initially adsorbate-free β-Ga2O3(010) surface in a rearranged configuration, at an adsorbed HBr loading of 10.2/nm², cell area 1.37 nm²; r²SCAN+rVV10 (remark: a rebuilt layer, which a real surface needn't reach); ΔV_vac relative to the unmodified surface, referenced to the bulk-like potential in the slab interior: 0.21 eV
methylated a-SiO2 (SiOCH model) with 2.8 Si-CH3 and 1.4 OH per nm², reaction Ru(PhEt)(Et-chd) → Ru(PhEt)* + Et-chd (Ru(PhEt)(Et-chd) = (1-ethyl-1,4-cyclohexadiene)(ethylbenzene)ruthenium), supercell area 1.45 nm², p_gas = 10 Pa; transition-state theory on ωB97M-V//r²SCAN+rVV10 (remark: r2SCAN+rVV10 missed its lab check on sticking probabilities; a lower path may exist; an upper limit; from a constrained structure, not a true saddle; one patch of a glass that a learned potential made; other bonds change too; the final products' energy is unknown; the product isn't quite the equation's; the slab may have a lower form; with estimated vibrations); log10(net TOF / s⁻¹) at 150 °C, without competing reactions: -12.4; log10(net TOF / s⁻¹) at 250 °C, without competing reactions: -10.5; log10(net TOF / s⁻¹) at 350 °C, without competing reactions: -9.2; log10(net TOF / s⁻¹) at 450 °C, without competing reactions: -8.3
amorphous InGaZnO_x (In/Ga/Zn molar ratio 3/1/2), O atom (bonded to 4 In; 2.93 Å from the defect) at an O vacancy holding one H (charge +1; as H on metal; the missing O was bonded to 3 In and 1 Zn; nearest metals Zn at 2.0 Å, In at 2.2 Å, In at 2.5 Å, In at 2.5 Å and In at 3.6 Å); r2SCAN meta-GGA (remark: such values missed their lab check; a learned potential made the glass); ¹⁷O quadrupole coupling constant (C_Q): 1.47 MHz; quadrupolar asymmetry parameter η_Q: 0.79
interstitial fluorine in an amorphous Al2O3 stack between TaN(001) electrodes, enriched by 4.8 O per nm², 2.0 Å from the outermost atomic plane of the electrode at interface 1, 8.0×10¹³ cm⁻²; LAK (remark: one site in one model; another form of the defect shifts it differently; only its sign was checked against measurements); Δφ_bn (positive if EWF rises): 0.12 eV
Si(100)-2×1 with both atoms of every dimer capped by a single H, reaction Si-H* + SiHCl3 → Si-SiHCl2* + HCl (ligand exchange on a hydrogen-ended surface), surface supercell of 1.18 nm²; rev-vdW-DF2//r²SCAN+rVV10 (remark: not checked against measurements); precursor-state adsorption energy before reaction (negative = bound): -0.29 eV; reaction energy after desorption of the gaseous product, relative to the separated reactants: 0.50 eV; ΔE_rxn from the separated reactants to the adsorbed products, prior to desorption: 0.37 eV; desorption energy of the gaseous product: 0.13 eV
L11 CuPt (R-3m), grain-boundary-free, perfectly rough surfaces (p = 0), orientationally averaged; RPBE + a Boltzmann size-effect model (remark: not checked against measurements; its bulk resistivity comes from a calculation that missed its lab check); resistivity at 295 K for a film thickness of 5 nm: 12.9 μΩ-cm; resistivity at 295 K for a film thickness of 10 nm: 8.63 μΩ-cm; resistivity at 295 K for a film thickness of 20 nm: 6.29 μΩ-cm; resistivity at 295 K for a film thickness of 50 nm: 4.78 μΩ-cm
an isolated pair of neutral Mn and Ru atoms, lowest electronic state found, head-on collision, by centre-of-mass energy; scalar-relativistic r²SCAN (remark: not checked against measurements); distance of closest approach at 1 eV: 1.644 Å; distance of closest approach at 3 eV: 1.546 Å; distance of closest approach at 10 eV: 1.393 Å; distance of closest approach at 30 eV: 1.218 Å; distance of closest approach at 100 eV: 1.001 Å; distance of closest approach at 300 eV: 0.798 Å
Si-O bond breaking by H2F3⁻(aq) in SiO2 modeled as a Si(OSiH3)2F-OSiH3 cluster, 3 additional explicit water molecules, 1 M etchant, associative mechanism; PBE0-D3(BJ)/SMD//B3LYP-D4 (remark: this method missed its lab check; the change with temperature is unreliable); log10(k_Eyring/s⁻¹) per bond at 80 °C with 1 mol/L etchant: 3.2
[Bi(NO3)(H2O)7]2+ in water, square antiprismatic, singlet, ligand bound by 1 O; ligand, in any protonation state: nitrate; B3LYP-D4/C-PCM with no outer waters; highest vibrational wavenumber in the harmonic approximation: 3816 cm⁻¹
NF3 adsorbed on fluorinated α-Al2O3(0001), with 15.3 bridging F per nm², coverage 0.73 per nm², intact; HSE06-D3//r²SCAN+rVV10 (remark: not checked against measurements); adsorption energy (negative if bound): -0.12 eV
Si-N bond breaking by HF2⁻(aq) in SiCN modeled as a Si(NH2)3-NHSi(CH3)3 cluster, 3 additional explicit water molecules, 1 M etchant, associative mechanism; ωB97M-V/SMD//B3LYP-D4 (remark: this method missed its lab check); ΔG‡ of TS4 (Si–N bond scission) measured from the separated reactants at 25 °C: 7.6 kJ/mol; relative free energy of the product complex (PC) at 25 °C, with the sum of the isolated reactants set to zero: -19.4 kJ/mol
zinc-blende GeSi (F-43m), Au on Ge's site; DD-RSH-CAM; zero-phonon energy for electron capture at a centre of charge 0: 0.51 eV
InGaZnO4 (amorphous, quench rate = 270 K/ps), O atom (bonded to 1 Ga and 2 Zn; 3.72 Å from the defect) at an O vacancy holding two H (charge +2; as one H on metal and a hydroxyl; the missing O was bonded to 2 In and 1 Ga; nearest metals Ga at 1.8 Å, In at 2.4 Å, Zn at 2.9 Å, In at 3.0 Å and In at 3.7 Å); r2SCAN meta-GGA (remark: such values missed their lab check; a learned potential made the glass); ¹⁷O quadrupole coupling constant (C_Q): 3.92 MHz; quadrupolar asymmetry parameter η_Q: 0.76
NaZn4Sb3 (P63/mmc), r2SCAN structure; LAK (remark: its Fermi surface is small, so slight doping could change this greatly; it has a gap, or nearly one, in some functional, so may be no metal); specific Sharvin conductance, (0001) plane: 0.00607 ×10¹⁵ S/m²; specific Sharvin conductance, (10-10) plane: 0.0181 ×10¹⁵ S/m²; specific Sharvin conductance, (11-20) plane: 0.0184 ×10¹⁵ S/m²; specific Sharvin conductance, (10-11) plane: 0.0179 ×10¹⁵ S/m²
Cl adatom on clean Ni(111), coverage of 1.20 × 10¹⁴ cm⁻²; rev-vdW-DF2 (remark: the same calculation in r2SCAN+rVV10 missed its lab check); adsorption energy (negative if bound): -3.66 eV; adsorption energy using one-half the total energy of free Cl2 as the zero: -2.24 eV
gas-phase reaction In(dmae) → In + dmae, dmae: 2-dimethylaminoethoxo; r²SCAN-D4//PBE0-D3(BJ) (remark: not checked against measurements; spin-orbit coupling is treated only roughly); DH_298 (bond dissociation enthalpy): 340.7 kJ/mol